With PET-MAD-S 1.6 (machine-learned potential), we obtain for ordered Ge1.5Si1.5N4 in R3, no. 146 ((0001) biaxial strain, ε = -0.8%) a V/N of 10.2 Å³ per atom. Calculations on BePbF4 in Pnma, no. 62 (under 1 GPa pressure) with rev-vdW-DF2 (remark: doubtful) yield a hole eff. mass (directional harmonic avg.) of 3.275 m₀.